{"formula": "Au1 In2 Sr1", "sg": "Cmcm, no. 63", "xc": "r²SCAN", "K_0 [GPa]": 52}
{"formula": "Cl2 Cu1 I2 Rb2", "sg": "Cmce, no. 64", "xc": "r2SCAN+U+rVV10", "electric field gradient (EFG) V_zz at chlorine nuclei [×10²¹ V/m²]": 14.7, "EFG asymmetry (Cl)": 0.27, "size of the Cl NMR quadrupolar coupling C_Q [MHz]": 29.0, "highest pure quadrupole resonance frequency of chlorine [MHz]": 14.7}
{"formula": "La2 Mg1 Si3", "sg": "Fmmm, no. 69", "xc": "r²SCAN", "unscreened Drude ħω_p [eV]": 2.47, "smallest eigenvalue of the unscreened plasma frequency tensor [eV]": 2.18, "ħω of the lowest plasmon [eV]": 13.47, "solar energy absorption of an opaque layer [%]": 47, "daylight transmittance of a 10 nm film [%]": 33, "hyperbolic bandwidth [eV]": 0.00}
{"formula": "C16H14CaN2O4", "sg": "C2/c, no. 15", "xc": "r2SCAN+rVV10", "distance to the convex hull [meV atom⁻¹]": 146, "cohesive energy [eV per atom]": 5.25, "D_calc [g/cm³]": 1.59}
{"formula": "B1 Mg2 Pt6", "sg": "P4/mmm, no. 123", "xc": "r²SCAN", "formation energy per atom [eV per atom]": -0.61}
{"formula": "Eu2AgTe4", "sg": "P-4m2", "xc": "r2SCAN+rVV10", "saturation magnetisation μ_0M_s [T]": 0.76, "P(E_F) [%]": 86}
{"formula": "SrSbF7", "sg": "P-1", "xc": "r2SCAN shifted to the HSE06 gap", "energy at which direct absorption first reaches 1 per micrometre [eV]": 6.59, "calculated E_onset − E_g [eV]": 0.34, "energy at which direct absorption first reaches 10 per micrometre [eV]": 8.24, "coefficient of direct absorption for 589 nm light [per μm]": 0.00, "ideal solar cell efficiency η (thickness L = 0.5 μm, direct absorption) [%]": 0.0}
{"formula": "double perovskite Ba2MgTeO6", "xc": "r²SCAN", "E(VB) − E(VB−1) [eV]": 0.00}
{"formula": "TaCoNiRh", "sg": "Pmmm", "xc": "r²SCAN", "fractional change in magnetic moment per fractional change in volume": 1.86, "K [GPa]": 251}
{"formula": "LaMg2Au2Sn2", "sg": "R-3m", "xc": "r²SCAN", "shear elastic modulus [GPa]": 27.3, "elastic modulus [GPa]": 72.9, "Poisson ratio": 0.34, "D_calc [g/cm³]": 8.50, "K [GPa]": 71.6, "A_U": 8.8}
{"formula": "Ba1 Po3 Sr2", "sg": "P-3m1, no. 164", "xc": "r2SCAN+rVV10", "electric field gradient (EFG) V_zz at barium nuclei [×10²¹ V/m²]": -1.23, "EFG asymmetry (Ba)": 0.00, "size of the Ba NMR quadrupolar coupling C_Q [MHz]": 7.04, "highest pure quadrupole resonance frequency of barium [MHz]": 3.52, "electric field gradient (EFG) V_zz at strontium nuclei [×10²¹ V/m²]": 0.31, "EFG asymmetry (Sr)": 0.00}
{"formula": "BaPdPtAl5", "sg": "Imm2", "xc": "r²SCAN", "ρλ figure of merit along the worst transport axis [×10⁻¹⁶ Ω m²]": 24.9}